formula, system, functional, remark, result
"4H-SiC(11-20), bare", "etch step CF3I(g) → CF2 (near the surface, with no covalent bond to it) + F (on 1 Si) + I (on 1 C and 1 Si) (CF3I breaking its C-I bond), 1.07 nm² cell", r2SCAN+rVV10, -, "iodine-carbon distance in the transition-state geometry, for the bond that breaks 2.39 Å; lower bound for the TS imaginary mode (magnitude) 212 cm-1"
fcc-Rh(111)/melt-quenched-Ti2ON/fcc-Rh(111) stack with a barrier of about 10 Å, "the lowest in energy of 3 small samples, listed from the bottom up, close-packed rows parallel, the two leads aligned", PBEsol + Landauer transport, the same calculation in r2SCAN missed its lab check on sharp joins of pure metals; a learned potential made the glass; its magnetic state is unsure, areal resistance 4.77 fΩ m²; mean probability of electron backscattering at the interface 91.3 %; Landauer G/A 0.1913 ×10¹⁵ S/m²